PBEsol ΔSCF on r2SCAN+rVV10 geometries predicts that a surface Hf atom (bonded to 6 O and H; 0.9 Å below the adsorbate-free surface's top heavy atom; one of 2 alike) beside intact adsorbed trisilylamine on clean monoclinic HfO$_2$(-111) surface (adsorbed at an areal density of 0.76/nm²) (remark: its lab check passed, but had no case like this; its calibration, in a metal, may not carry over; at best metastable, as a reacted form is lower; less sure for a transition metal in a compound) has a core-level Hf 4f7/2 binding energy (from the vacuum level of the adsorbate-free surface, calibrated to one measured line) of 21.28 eV.